crystal & symmetry & theory & median phonon energy weighted by contribution to the resistivity at 77 K [meV] \\
\hline
Y$_4$Rh$_7$Sn$_6$ & Im$\bar{3}$m, No. 229 & r2SCAN & 12 \\
L21 YAg$_2$In & - & r2SCAN & 6.1 \\